DFT results

According to optPBE-vdW, a sheet of Ga3InSSe3 has an electron affinity χ of 4.32 eV.
At the sX-LDA level, the (100) surface of BaP2SrZn [No. 36] (8.5-Å-thick slab) shows an electron affinity χ of 2.63 eV.
According to hybrid DFT (HSE06), the (100) surface of Pb4SnS3Se2 [Imm2] (8.4 Å film) has an electron affinity χ of 3.29 eV.
At the DFT (r2SCAN) level, the (11-20) surface of AsHgP [No. 160] (7.0-Å-thick slab) shows an electron affinity χ of 4.62 eV.
According to MS-PBEl, the (110) surface of Br2Pb3S2 [No. 12] (8.0-Å-thick slab) has an electron affinity χ of 3.20 eV.
At the r2SCAN+D3(BJ) level, the (11-20) surface of Cd2In2O5 [R3m] (7.1 Å film) shows an electron affinity χ of 4.86 eV.
At the DFT (r2SCAN) level, the (010) surface of Cs2PdTe2 [No. 71] (12.3-Å-thick slab) shows an electron affinity χ of 3.56 eV.
According to SCAN, the (11-20) surface of Mg2SeTe [R-3m] (12.1 Å film) has an electron affinity χ of 3.70 eV.